Calculated properties

Compound; System; Functional; Remark; Result
Si-H scission by HF₂⁻ (aq., Si(GeH₃)F₂-H cluster for SiGe); microsolvated by 3 extra waters, 1 mol/L etchant, associative route; LC-ωPBE-D3(BJ)/SMD//B3LYP-D4; this method missed its lab check; "activation free energy at 25 °C (largest rise from the reactants or any earlier minimum) 37.3 kJ mol⁻¹; log10 of the per-bond transition state theory rate in s⁻¹ at 25 °C in 1 M etchant 6.3"
unsupported 8-cation-layer (001) slab cleaved from ferroelectric o-Hf₀.₅Zr₀.₅O₂ (Pca21); polar axis: c, ordering: alternate Hf/Zr planes, supercell: 1×2, O²⁻ transferred from negative to positive face: 1 per 53 Å²; r2SCAN+rVV10; not checked against measurements; "⟨d_bond⟩ in cation layer 1 from the P+ face 2.039 Å; ⟨d_bond⟩ in cation layer 2 from the P+ face 2.134 Å; ⟨d_bond⟩ in cation layer 3 from the P+ face 2.148 Å; ⟨d_bond⟩ in cation layer 4 from the P+ face 2.140 Å; ⟨d_bond⟩ in cation layer 5 from the P+ face 2.140 Å; ⟨d_bond⟩ in cation layer 6 from the P+ face 2.140 Å"
α-cristobalite SiO₂(101) with 4.9 Q³ silanols/nm²; "C atom (in a molecule with no bond to the surface; bonded to 3 H and C) of intact adsorbed acetic acid, θ = 0.61 nm⁻²"; PBEsol ΔSCF on r2SCAN+rVV10 geometries; its lab check passed, but had no case like this; C 1s core-level binding energy (CLBE, from the surface's pre-adsorption vacuum level, aligned to one measured peak) 291.40 eV
HCl on clean amorphous Al₂O₃; coverage 0.90 per nm², reacted: split into Cl (on Al) and H (on O), 1 Cl-H bond opened; rev-vdW-DF2//r2SCAN+rVV10; "not checked against measurements; one small patch, and a learned potential made the glass; other products may be lower"; adsorption energy with surface reaction, referenced to the gas-phase molecule (exothermic negative) -2.18 eV